Sr3MgRu2O9 in P2_1/c, no. 14; r²SCAN; spin-wave velocity along the slowest direction: 16 km s⁻¹
Zr2Co2In in P4/mbm, no. 127; r²SCAN; spin-wave velocity along the slowest direction: 44 km s⁻¹
Li3MnO2F2 in Cmmm, no. 65; r²SCAN; spin-wave velocity along the slowest direction: 0.28 km s⁻¹
La2MgMnSe5 in Cmc2_1, no. 36; r²SCAN; spin-wave velocity along the slowest direction: 0.12 km s⁻¹
CaMg14VO16 in Pmmm, no. 47; r²SCAN; spin-wave velocity along the slowest direction: 0.40 km s⁻¹
Ba2CoCuN in P4/mmm, no. 123; r²SCAN; spin-wave velocity along the slowest direction: 59 km s⁻¹
VO in Pmmn; r²SCAN; spin-wave velocity along the slowest direction: 23 km s⁻¹
VCoNi in Cmcm; r²SCAN; spin-wave velocity along the slowest direction: 15 km s⁻¹
Ba2FeInO5 in Cmc2_1, no. 36; r²SCAN; spin-wave velocity along the slowest direction: 0.16 km s⁻¹
Ba2MnThSe5 in Cmc2_1, no. 36; r²SCAN; spin-wave velocity along the slowest direction: 0.18 km s⁻¹
Ba2LaCu3O6 in P4/mmm, no. 123; r²SCAN; spin-wave velocity along the slowest direction: 9.9 km s⁻¹
Sr2MnN3 in Cmce; r²SCAN; spin-wave velocity along the slowest direction: 4.9 km s⁻¹
Zn2MnSe3 in Cc, no. 9; r²SCAN; spin-wave velocity along the slowest direction: 0.45 km s⁻¹
Y6CrGe2S14 in P1, no. 1; r²SCAN; spin-wave velocity along the slowest direction: 0.30 km s⁻¹
CrPS4 in C2/m; r²SCAN; spin-wave velocity along the slowest direction: 0.44 km s⁻¹
Tc2Cl8F in C2/m, no. 12; r²SCAN; spin-wave velocity along the slowest direction: 4.7 km s⁻¹
Mg14CoFeO16 in P4/mmm, no. 123; r²SCAN; spin-wave velocity along the slowest direction: 1.8 km s⁻¹
TaCo2Au in P4/mmm, no. 123; r²SCAN (remark: The state that began with all its spins parallel has lost its moments, and lies 74 meV per spin above this order in r2SCAN, which is far less than parallel spins do in the model. So its spins don't follow the model, and none of these values can be relied on); spin-wave velocity along the slowest direction: 99 km s⁻¹
Mg3MnN3 in P6_3/mmc, no. 194; r²SCAN; spin-wave velocity along the slowest direction: 2.3 km s⁻¹
InIrO4 in I4_1md, no. 109; r²SCAN; spin-wave velocity along the slowest direction: 25 km s⁻¹
CrRuZn in I4mm, no. 107; r²SCAN; spin-wave velocity along the slowest direction: 36 km s⁻¹
Hf2FeGe in P2_1/m, no. 11; r²SCAN; spin-wave velocity along the slowest direction: 64 km s⁻¹
BaSrFe4O8 in P-31m; r²SCAN; spin-wave velocity along the slowest direction: 2.8 km s⁻¹
Pt2VGa in P4/mmm, no. 123; r²SCAN; spin-wave velocity along the slowest direction: 85 km s⁻¹
Mn2HfTe4 in C2/m, no. 12; r²SCAN; spin-wave velocity along the slowest direction: 5.5 km s⁻¹
Mn2GeS4 in Pnma, no. 62; r²SCAN; spin-wave velocity along the slowest direction: 2.9 km s⁻¹
MgTi2MnIr2Al2 in P-4m2, no. 115; r²SCAN; spin-wave velocity along the slowest direction: 18 km s⁻¹
VCrAl in P3m1, no. 156; r²SCAN; spin-wave velocity along the slowest direction: 150 km s⁻¹
VZn2 in I4/mmm, no. 139; r²SCAN (remark: The state that began with all its spins parallel has lost its moments, and lies 141 meV per spin above this order in r2SCAN, which is far less than parallel spins do in the model. So its spins don't follow the model, and none of these values can be relied on); spin-wave velocity along the slowest direction: 58 km s⁻¹
Sc3MgFe in Pmma, no. 51; r²SCAN; spin-wave velocity along the slowest direction: 29 km s⁻¹